Calculated properties

RbScCr₂O₈ [C2/m], neutral Sc monovacancy (V_Sc), 48-atom supercell by TASK (remark: doubtful: the cell, or its vacuum, may be too small for this result) -> total spin moment per cell 0.998 μB, maximum local spin moment 0.112 μB
Cs₂PbZn₂S₄ [C2/m], Sb-on-S substitution (Sb_S) (3-fold site), 1 out of 12 by r2SCAN+rVV10 -> total spin moment per cell 1 μB, maximum local spin moment 0.162 μB